Calculated properties

crystal	symmetry	method	remark	density of electronic states g(E) within roughly 0.2 eV on either side of the Fermi level [states/eV per atom]	mean Fermi speed [10⁵ m/s]
indium monoarsenide (InAs)	P4/mmm, tetragonal	SCAN	doubtful	0.423	12.32